Calculated properties

According to transition-state theory on PBEsol with r2SCAN+rVV10's prefactor, a single Ti adatom on bare AlN(10-10) (remark: the same calculation in r2SCAN+rVV10 missed its lab check on barriers; the adatom is metastable, as it's lower once it enters or rearranges the surface; assumes that the spin changes freely along the path) has a surface-diffusion hop rate per path, lowest-barrier direction, 25 °C of 0.00037 s⁻¹, a surface-diffusion hop rate per path, lowest-barrier direction, 100 °C of 0.72 s⁻¹, a surface-diffusion hop rate per path, lowest-barrier direction, 250 °C of 4000 s⁻¹ and a surface-diffusion hop rate per path, lowest-barrier direction, 400 °C of 490000 s⁻¹.